Computed values

a free-standing (-111) slab of monoclinic (P21/c) Hf0.5Zr0.5O2 with 6 cation layers (Hf and Zr in alternate planes, with 2 H2O taken up on each face, doped with 2 N for O and 1 O vacancy per 44 Å² cell, dopants in the outermost cation layer at the face with the higher vacuum level before doping) was studied in PBEsol on r2SCAN+rVV10 geometries (remark: not checked against measurements; sensitive to the arrangement of H), where its vacuum-level step of the doped film minus that of the undoped film (each as the originally higher-level face minus the other) equals -0.83 eV.